F-terminated Ge(100)-(2×1) (one F per dimer atom), etch step (*Ge)2GeF2 + H(g) → (*Ge)GeHF2 + *Ge• (H• breaking the Ge-Ge back bond; once the site has reacted with 1 F2), 1.28 nm² cell
functional: r2SCAN+rVV10
zero-point correction to the reaction energy (from the separated reactants to the product): 0.20 eV